The (21-30) surface of SrNiO3 (space group P63mc) (ending in O over O, Sr and O) was studied in r²SCAN+U, where its E_surf equals 1.0 J m-2.

The (001) surface of sodium carbodiimide (Na₂CN₂) (space group No. 12) (top layer Na, then N) was studied in r²SCAN, where its E_surf equals 0.4 J m-2.

Within r²SCAN, AsBePSi (010) (space group No. 9) (top layer SiAs, then BeP) is found to have an E_surf of 1.1 J m-2.

Within r²SCAN, S₄Se₄SiV₄ (210) (space group No. 216) (top layer Se (out of VSe), then S (out of SeS₂), V, SeS (out of SeS₂), V (out of VSe) and Si) is found to have an E_surf of 0.5 J m-2.